Computed values

| compound | symmetry | case | method | remark | result |
|---|---|---|---|---|---|
| hydroxylated monoclinic ZrO2(-111), with 4.5 bridging OH per nm² | - | surface Zr atom (bonded to 6 O, and to O of the adsorbate; 1.6 Å below the adsorbate-free surface's top heavy atom) beside intact adsorbed W(CO)6, coverage 0.75 per nm² | r²SCAN ΔSCF on r²SCAN+rVV10 geometries | its lab check passed, but had no case like this; its calibration, in a metal, may not carry over; less sure for a transition metal in a compound | core-level Zr 3d5/2 binding energy (from the vacuum level of the adsorbate-free surface, calibrated to one measured line) 185.90 eV |
| InGaZnO4 (R3m) with Ge on 11.1% of the Zn sites (1.4×10²¹ cm⁻³) | - | crystal with Ga and Zn in separate layers, periodic array of neutral dopants, at the undoped r2SCAN lattice, site symmetry m, no spin-orbit coupling | TASK on r²SCAN geometries | the same calculation in HSE06 missed its lab check | calculated change in the band gap (undoped host with as many electrons in jellium) -0.064 eV; rise of the absorption edge (undoped host with as many electrons in jellium) 1.755 eV; optical effective mass (undoped host with as many electrons in jellium) 0.624 m_e; unscreened plasma energy (undoped host with as many electrons in jellium) 2.45 eV |
| O vacancy near the Al2O3/In-terminated InP(001) interface | - | 5.8 Å into the amorphous Al2O3 from interface 2, the lower cation-terminated (001) face of InP against Al2O3, at a site bonded to 3 Al | TASK | one site in one model; a nearby site is lower; a lower state of another sort isn't counted; not converged with the cell's size; a lower structure may be missing; the same calculation in HSE06 missed its lab check | transition level above valence band of InP (+2/+1) 0.66 eV |
| Ge interstitial in a-Zr2Al2O7 | - | defect charge +1, E_F at mid-gap, mean over cells (lowest-energy site in each) | r²SCAN | not checked against measurements; a learned potential made the glass; charge or spin leaves the guest in some cells | solution energy (against bulk Ge) 2.36 eV; solution energy (against a free Ge atom) -1.51 eV |
| amorphous In-Ga oxide (In:Ga = 1:2) | - | O atom (bonded to 2 In and 1 Ga at 1.81 to 2.35 Å), defect-free, quenched sample 7 | HSE06 on r²SCAN geometries | such values missed their lab check; a learned potential made the glass; the sign means little, as η is near 1 | quadrupole coupling C_Q of ¹⁷O 4.80 MHz |
| reaction Ni(dmap)2* → Ni(CH3N(CH3)CH2C(CH3)O)(dmap)* + H* on Al/Ni-terminated NiAl(110) precovered with 4.9 Al(CH3) per nm² | - | 1.64 nm² cell, dmap: 1-dimethylamino-2-propoxide | harmonic transition-state theory on RPBE//rev-vdW-DF2 | the layer rearranges into a higher form than its reference, and a lower one may exist; an adsorbed state may be short-lived; the barrier may be too high, as the path starts above the reactants' lowest state; the reactant is unbound in this method, so this means little | log10 of the forward rate constant in s⁻¹ (200 °C) -8.6; log10 of the forward rate constant in s⁻¹ (300 °C) -5.1; log10 of the forward rate constant in s⁻¹ (400 °C) -2.5 |
| Hf0.75Zr0.25O2:Ga (Pca2₁, 12.5% cation-site substitution, 3.12% of O sites vacant for charge balance) | - | cell relaxed to zero stress, single Hf21Zr7Ga4O62 SQS, all units switched together through Pbcm, oxygen penetrating the cation planes | HSE06 on r²SCAN+rVV10 geometries | not checked against measurements; includes an atom's hop to another site | switching barrier 177.8 meV per formula unit |
| elementary step *CH2CHCC → *CHCHCC + *H on the Si/Ti-terminated (131) facet of TiSi2 (C54 structure, a < b < c) | - | - | rev-vdW-DF2 | this method missed its lab check | activation barrier from the adsorbed reactant 0.62 eV |
| clean Si(001)-(2×1) surface | - | band of the twist of SiH2 bonded to Ge and Si (mixed with the rock of SiH3 bonded to Si; one mode per cell) at the reacting site after the step Si2H6(g) → Si2H5* + H* (at neighbouring atoms of two dimers in one row (bare Si and bare Ge)), in-plane cell area of 2.4 nm² | r²SCAN+rVV10 | not checked against measurements; the product may have lower forms | infrared intensity (per cell, field normal to the surface) 1.7 km/mol |
| one platinum atom incorporated on the titanium sublattice of TiSi at 0.4 Å below the Si/Ti-terminated (210) face | - | in the b < c < a setting | BEEF-vdW on rescaled rev-vdW-DF2 geometries | the same calculation in rev-vdW-DF2 missed its lab check on pure metals | substitution energy (Pt taken from solid Pt, Ti returned to solid Ti) -0.02 eV; segregation energy (from the like site 5.1 Å deep, negative if this site is favored) -1.75 eV |
| rhodium | Fm-3m | cleavage fracture on a (111) plane decorated with Mn_Rh substitutional defects, 4.0 Mn atoms/nm² (1 per 4 primitive surface cells), charge-neutral supercell, cleaved between atomic layers 2.19 Å apart | r²SCAN+rVV10 on r²SCAN geometries | not checked against measurements; r2SCAN probably overstates the clean faces' magnetism | change in the rigid work of separation per Mn atom (from the pure crystal's) -0.20 eV; peak traction (in rigid separation, estimated at r2SCAN's peak opening) 35.3 GPa; relative change in the peak traction (from the pure crystal's, estimated at r2SCAN's peak opening) -4.8 % |
| fluorinated (-111)-oriented surface of monoclinic-phase HfO2 with fluorine at 18.3 atoms per square nanometre | - | recoil ejection of HfF from the surface, kick 25° from the outward normal at a random open azimuth to the group HfF as a whole, which has 3 Hf-O and 4 Hf-F bonds to the surface and whose Hf lies 1.78 Å below the highest atom, 1.31 nm² cell at 0 K, one trajectory after a recoil of 13.0 eV, the departing fragment being the kicked atoms with any ligands that hung on them, less any that have broken away | r²SCAN molecular dynamics | may be off, as the trajectory didn't conserve energy well | force pulling the departing fragment back (at 18.22 fs) 3.82 eV/Å; force pulling the departing fragment back (at 35.48 fs) 3.28 eV/Å; force pulling the departing fragment back (at 53.48 fs) 2.95 eV/Å; force pulling the departing fragment back (at 74.48 fs) 3.65 eV/Å; force pulling the departing fragment back (at 101.36 fs) 3.80 eV/Å; force pulling the departing fragment back (at 140.9 fs) 0.22 eV/Å |
| hydroxylated wurtzite ZnO(0001) surface with 5.6 OH per nm² in bridge sites | - | surface O atom (bonded to H and 2 Zn; accepting an H bond from O; 0.1 Å above the adsorbate-free surface's top heavy atom) beside reacted iPrOH (split into C3H7O (on Zn) and H (on O)), surface coverage 0.92 nm⁻² | r²SCAN ΔSCF on r²SCAN+rVV10 geometries | the slab has an unscreened polarization field; the slab's own field lowers the top's lines by roughly 0.2 eV against the substrate's; other products may be lower | core-level O 1s binding energy (from the vacuum level of the adsorbate-free surface, calibrated to one measured line) 534.68 eV; core-level O 1s binding-energy shift (relative to the substrate's own line) 1.41 eV; initial-state part of the O 1s shift (relative to the substrate's own line) 0.37 eV |
| near-interface Ga dangling bond with three N back-bonds at SiO2 on both polar faces of Al0.25Ga0.75N | - | 0.6 Å into the Al0.25Ga0.75N from interface 1, the metal face, (0001), of Al0.25Ga0.75N against SiO2, total charge 0, reaction: among the atoms of Ga-H + H′2, a step that breaks Ga-H and H-H and forms Ga-O and H-H | r²SCAN+rVV10 | one path at one site in one model; a more direct path may be much lower; the H2 is bound to the site; not checked against measurements | energy of the transition state relative to the neutral passivated site alone and H2 in the gas 0.20 eV |
| gallium arsenide | - | Li at an interstitial site paired with Mg incorporated on the Ga sublattice, charge 0, C2v symmetry, local vibrational mode: the 2nd highest of 6 | PBEsol at r²SCAN's lattice | - | harmonic wavenumber (64-site cell, one k-point) 366 cm-1 |
| V_O carrying 2 extra H atoms near the amorphous SiO2/orthorhombic HfO2(100) interface | - | in orthorhombic HfO2, 0.7 Å from interface 1 | HSE06 | one site in one model | net spin moment (charge state -1) 1 μB; largest Hirshfeld spin of one atom, on Hf (charge state -1) 0.39 μB |
| dimerized (100) face of Si0.5Ge0.5, each dimer carrying OH on its silicon atom and H on its germanium atom, with the OH groups zigzagging from side to side along the row | - | surface O atom (bonded to Si, and to Zr of the adsorbate; level with the adsorbate-free surface's top heavy atom) beside reacted Zr(NMe2)4 (turned into C8H25N4Zr (with H from the slab, on O)), surface coverage 0.82 nm⁻² | r²SCAN+rVV10 | one random arrangement of the alloy; other products may be lower | bond length O-Si 1.62 Å; bond length O-Zr (to the adsorbate) 2.03 Å |
| MFM capacitor at V = 0 (film: Pca21 ZrO2 (001), both electrodes: Au (111)) | - | thickness 8 cation planes, fcc-Au strained in plane to the ferroelectric, atomically sharp interfaces, monodomain, polarization with respect to the cubic fluorite phase | RPBE on r²SCAN+rVV10 geometries | not checked against measurements; an electrode reconstructed | out-of-plane electric field in the film (negative if it opposes the polarization) 0.9 MV/cm |
| first transition state in the aqueous cleavage of the Si-O bond of Si(CH3)(OH)2-OSiH3 (a cluster model of a low-k organosilicate) by water (helped by acetic acid) | - | 3 further explicit waters, etchant at 1 mol/L, associative path; at this point: Si-O forms | B3LYP-D4/C-PCM | - | Si-O distance (bond to the leaving group) 1.728 Å; magnitude of the imaginary frequency 107 cm-1; Si-O distance (forming bond) 2.302 Å; angle between the forming bond and the bond to the leaving group 175 degrees |
| amorphous 3:1:1 indium-gallium-zinc oxide | - | O atom (bonded to 2 In and 2 Zn; 2.75 Å from the defect) at interstitial H (charge +1; as a hydroxyl; nearest metals In at 2.5 Å, Ga at 2.6 Å, In at 2.7 Å, In at 2.7 Å and In at 2.7 Å) | LAK on r²SCAN geometries | such values missed their lab check; a learned potential made the glass | quadrupole coupling C_Q of ¹⁷O 2.76 MHz |
| amorphous In-Ga-Zn oxide (In:Ga:Zn = 1:1:2) | - | Zn atom (bonded to 4 O; 3.87 Å from the defect) at an O vacancy holding two H (charge 0; as two H on metals; the missing O was bonded to 1 Ga and 2 Zn; nearest metals Ga at 1.9 Å, Zn at 1.9 Å, Zn at 2.1 Å, Zn at 3.1 Å and Ga at 3.3 Å) | HSE06 on r²SCAN geometries | such values missed their lab check; a learned potential made the glass | quadrupole coupling C_Q of ⁶⁷Zn -31.8 MHz |
| amorphous ternary oxide containing indium and zinc in a mole ratio of 1 to 2 | - | In atom (bonded to 6 O at 2.07 to 2.33 Å), non-defective cell, melt-quench realization 3 | HSE06 on r²SCAN geometries | such values missed their lab check, which had only other elements; a learned potential made the glass | quadrupole coupling C_Q of ¹¹⁵In 228 MHz |
| bare Cu(110) | - | ordered monolayer of the amine C8H19N (R-NH2 → RNH2*, R = octyl), 5.58 molecules per nm², 1 per cell | rev-vdW-DF2 | not checked against measurements | work function of the uncoated surface 4.74 eV |
| amorphous Ga-Zn oxide (Ga:Zn = 1:5) | - | O atom (neighbours Zn at 1.92 Å (which has 4 O), Zn at 1.92 Å (3 O), Zn at 1.99 Å (4 O), Zn at 2.08 Å (4 O)), defect-free, quenched sample 5, 1 eV broadening, energy scale calibrated to ZnO's measured peak | r²SCAN with half a core hole | not checked against measurements; a learned potential made the glass | peak cross-section of the O K-edge absorption (the only peak) 1.37 Mb |
| Al | Fm-3m | dissolved Os | RPBE on r²SCAN geometries | the same calculation in r2SCAN missed its lab check on differences between solutes | equilibrium activation energy of diffusion by vacancies, from its most stable site 2.55 eV |
| WSe2 (monolayer) | - | one impact of a neutral 35 eV Ar atom, impact along the surface normal, target point offset 0.1 Å from the center of the largest top-layer opening, initial lateral distances 1.81 and 1.94 Å to top Se atoms, substrate temperature 0 K, depths referenced to the highest host atom, positive inward | r²SCAN molecular dynamics | one trajectory, not a mean | depth of the projectile (at 1 fs) -3.42 Å; depth of the projectile (at 6 fs) -2.77 Å; depth of the projectile (at 11 fs) -2.12 Å; depth of the projectile (at 16.2 fs) -1.47 Å; depth of the projectile (at 21.7 fs) -0.83 Å; depth of the projectile (at 22.9 fs) -0.70 Å |
| Ru(0001) with 0.25 ML of O in hcp hollows, (2×2) | - | band of the up-and-down vibration of H bonded to three Ru (2 modes per cell) at the reacting site after the step H2 → H* + H* (H2 dissociates at a bond to H), in-plane cell area of 1.0 nm² | PBEsol | not checked against measurements; the product may have lower forms | infrared intensity (per cell, field normal to the surface) 0.1 km/mol |
| 4H-SiC (P63mc) with a substitutional V concentration of 1.3×10²¹/cm³ (2.78% of C lattice sites) | - | supercell with periodic neutral dopants, hexagonal site, 4 nearest-neighbour Si, lattice vectors of the undoped host (r2SCAN), site symmetry m, scalar-relativistic (no SOC) | TASK on r²SCAN geometries | not checked against measurements; another form is close in energy, and other methods may prefer it | shift on doping of the lowest level into which the conduction band edge splits (majority spin) -0.166 eV; spectral weight of the lowest level into which the conduction band edge splits (majority spin) 66 %; shift on doping of the second-lowest level into which the conduction band edge splits (majority spin) 0.291 eV; spectral weight of the second-lowest level into which the conduction band edge splits (majority spin) 15 % |
| (101) surface of α-cristobalite SiO2 with 4.9 Q³ silanols/nm² | - | band of the rock of CH3 bonded to Si (mixed with the antisymmetric Si-C stretch of CH3 bonded to Si; the 2nd highest in wavenumber of 3 such; 2 modes per cell) at the reacting site before the step O-SiMe3* + HfCl4 → O-HfCl3* + SiMe3Cl (earlier: SiMe3(NMe2) binds at O-H and loses NMe2 as HNMe2), in-plane cell area of 1.6 nm² | PBEsol | such values missed their lab check in r2SCAN+rVV10 | harmonic wavenumber (intensity-weighted mean) 740 cm-1 |
| amorphous ternary oxide containing gallium and zinc in a mole ratio of 1 to 1 | - | O atom (bonded to 2 Ga and 1 Zn; 2.28 Å from the defect) at an O vacancy (charge +2; the missing O was bonded to 1 Ga and 2 Zn; nearest metals Zn at 1.9 Å, Ga at 2.4 Å, Zn at 2.4 Å, Ga at 2.7 Å and Zn at 2.8 Å) | HSE06 on r²SCAN geometries | such values missed their lab check; a learned potential made the glass | quadrupole coupling C_Q of ¹⁷O -5.36 MHz |
| tetragonal strontium titanate | I4/mcm | H at an interstitial site paired with Al incorporated on the Ti sublattice, charge 0, C1 but nearly Cs symmetry, local vibrational mode: the 2nd highest of 3, a bend or wag of H across its bond to O | r²SCAN | the perfect host has unstable modes in r2SCAN | harmonic wavenumber 974 cm-1 |
| InAl3As4 | P-43m | Cd on Al's site, an ordered alloy | r²SCAN | - | unpaired electrons (charge 0) 1; unpaired electrons (charge -1) 0.0; local moment on the Cd atom (charge 0, in its PAW sphere) 0.03 μB |